First-principles data

When monoclinic In₄Sb₃P (space group Cm, #8) (at the lattice parameters of In₄As₃P) is calculated with r2SCAN meta-GGA, the mean distance to the nearest neighbour is 2.587 Å and the mean distance from the Sb site to its 4 nearest neighbours is 2.692 Å.
We ran r2SCAN meta-GGA on tetragonal V₂CO (space group I4₁/amd, #141) (at the lattice parameters of Ti₂CO) and found that its mean distance to the nearest neighbour is 2.005 Å and its mean distance from the V site to its 6 nearest neighbours is 2.160 Å.
When Ta₃AlC₂ MAX phase (under uniaxial strain of +1.5% in the [11̄00] direction, other dimensions fixed) is calculated with r2SCAN meta-GGA, the mean distance to the nearest neighbour is 2.307 Å, the shortest distance from C to its first shell of neighbours is 2.191 Å and the longest distance from C to its first shell of neighbours is 2.229 Å.
We ran r²SCAN+D3(BJ) on tetragonal MoSbBi (space group I4/mmm, #139) (+1.5% (001) biaxial strain, out-of-plane dimension fixed) and found that its mean distance to the nearest neighbour is 2.878 Å, its shortest distance from Mo to its first shell of neighbours is 2.667 Å and its longest distance from Mo to its first shell of neighbours is 3.279 Å.